Simulation summary

ordered Si₀.₅Ge₀.₅O₂ in P1, pressure: 4 GPa / SCAN / electron effective mass: 0.54 electron masses
Sn3Si in P3m1 / PET-MAD-S 1.6 (machine-learned potential) / volume: 31.3 Å³ per atom